{"formula": "adsorbed Al(C2H5)I on the Al-terminated γ-TiAl(110) surface", "xc": "rev-vdW-DF2", "remark": "some starts fell apart, so it may be short-lived", "d_Al–I of the adsorbed species [Å]": 2.92}